Calculated properties

lithium radium tantalum nitride (Li3Ra2TaN4) (space group C2/c, No. 15) by r²SCAN => electron density of states mass 0.57 m_e, effective density of conduction states at 300 K 1.1e+19 per cm³, distance to the next conduction band 0.15 eV, hole mass 2.3 m_e, hole density of states mass 8.6 m_e, effective density of valence states at 300 K 6.4e+20 per cm³
intermetallic Ba3Bi2 (space group I-42d, No. 122) by r2SCAN+rVV10 => electron density of states mass 0.16 m_e, effective density of conduction states at 300 K 1.7e+18 per cm³, distance to the next conduction band 0.50 eV, hole mass 0.62 m_e, hole density of states mass 0.93 m_e, effective density of valence states at 300 K 2.2e+19 per cm³
Ce2N2Te (space group I4/mmm, No. 139) by r²SCAN => electron density of states mass 13 m_e, effective density of conduction states at 300 K 1.2e+21 per cm³, distance to the next conduction band 0.00 eV, hole mass 0.58 m_e, hole density of states mass 2.3 m_e, effective density of valence states at 300 K 8.6e+19 per cm³
CaYIO6 (space group P-31c, No. 163) by r²SCAN => electron density of states mass 0.75 m_e, effective density of conduction states at 300 K 1.6e+19 per cm³, distance to the next conduction band 0.38 eV, hole mass 6.3 m_e, hole density of states mass 18 m_e, effective density of valence states at 300 K 2e+21 per cm³
K2NpBr2Cl4 (space group C2/m, No. 12) by r2SCAN+rVV10 => electron density of states mass 7.6 m_e, effective density of conduction states at 300 K 5.3e+20 per cm³, distance to the next conduction band of its spin 0.01 eV, distance to the conduction bottom of the other spin 0.54 eV, hole mass 16 m_e, hole density of states mass 11 m_e
Eu2(CO3)3 (space group C2, No. 5) by r²SCAN => electron density of states mass 13 m_e, effective density of conduction states at 300 K 1.2e+21 per cm³, distance to the next conduction band of its spin 0.00 eV, distance to the conduction bottom of the other spin 4.00 eV, hole mass 10 m_e, hole density of states mass 4.8 m_e
C10H18Cl2CoN6 (space group P-1, No. 2) by r2SCAN+rVV10 => electron density of states mass 18 m_e, effective density of conduction states at 300 K 1.9e+21 per cm³, distance to the next conduction band of its spin 0.34 eV, hole mass 31 m_e, hole density of states mass 11 m_e, effective density of valence states at 300 K 8.8e+20 per cm³
zinc titanium oxide (ZnTiO3) (space group P-1, No. 2) by r²SCAN => electron density of states mass 5.5 m_e, effective density of conduction states at 300 K 3.3e+20 per cm³, distance to the next conduction band 0.48 eV, hole mass 3.9 m_e, hole density of states mass 8.5 m_e, effective density of valence states at 300 K 6.2e+20 per cm³
C4H8ClF2NO2 (space group P2_1/c, No. 14) by r2SCAN+rVV10 => electron density of states mass 4.9 m_e, effective density of conduction states at 300 K 2.8e+20 per cm³, distance to the next conduction band 0.00 eV, hole mass 37 m_e, hole density of states mass 20 m_e, effective density of valence states at 300 K 2.3e+21 per cm³
LiUO2(AsO4)·4H2O (space group P4/n) by r2SCAN+rVV10 => electron density of states mass 41 m_e, effective density of conduction states at 300 K 6.6e+21 per cm³, distance to the next conduction band 0.00 eV, hole mass 27 m_e, hole mass within layers 27 m_e, hole density of states mass 16 m_e
potassium neptunium vanadium sulfide (K2Np2VS6) (space group C2/m, No. 12) by r2SCAN+rVV10 => electron density of states mass 11 m_e, effective density of conduction states at 300 K 9.1e+20 per cm³, distance to the next conduction band of its spin 0.00 eV, distance to the conduction bottom of the other spin 0.87 eV, hole mass 9.0 m_e, hole density of states mass 4.6 m_e
NaCaMnCl5 (space group C2/c) by r2SCAN+U+rVV10 => electron density of states mass 0.79 m_e, effective density of conduction states at 300 K 1.8e+19 per cm³, distance to the next conduction band of its spin 0.05 eV, hole mass 6.0 m_e, hole density of states mass 6.4 m_e, effective density of valence states at 300 K 4.1e+20 per cm³